Simulation summary

heavily doped SiGe (F-43m) with 1.56% substitution of Si by Be ([Be] = 3.7×10²⁰ cm⁻³), ordered alloy, periodically repeated neutral dopants, lattice constants fixed at the undoped r2SCAN values, no SOC / r²SCAN (remark: the same calculation in HSE06 missed its lab check) / calculated shift in band-gap energy when the undoped host is given as many holes, balanced by a uniform negative background charge: 0.016 eV / optical effective mass of the undoped host with the same number of holes in a jellium background: 0.318 m_0 / bare plasma frequency ωp of the pristine host at equal hole density in a uniform neutralising background: 1.78 eV